DFT results

When the point defect Al_Cr in a sheet of CrGeTe3 (dopant: Al, 16.7%) is calculated with DFT-PBEsol, the cell spin magnetic moment is 15 μB and the max. atomic spin moment ms is 2.802 μB.
We ran DFT-PBE on the neutral point defect V_Fe in AlBi2FeO6 [R3, no. 146] (simulation box of 40 atoms) (remark: not the ground state) and found that its cell spin magnetic moment is 12 μB and its max. atomic spin moment ms is 3.085 μB.